BaZnPb2 (space group I4/mmm); DFT-r2SCAN; volume: 30.1 Å³/atom
LuFeSi (space group Pnma); mBEEF; calculated band gap: 0.00 eV